Computed values

| Formula | Method | Energy left once the dopant is taken out [eV] | Volume change left once the dopant is taken out, in size [Å³] |
|---|---|---|---|
| Ga-on-Si defect in atomic layer 3 (site 4, next to 4 Si atoms) of the Si/amorphous Co0.50Si0.50 junction, sample 3 | r2SCAN | -0.020 | 0.82 |